Calculated properties

According to AM05, Y₂VFeO₂Se₄ [C2/m] (remark: doubtful: it includes the strain energy of another functional's geometry) has an enthalpy of mixing ΔH_mix from the C2/m end members YVOSe₂ and YFeOSe₂ of -35.06 meV atom⁻¹.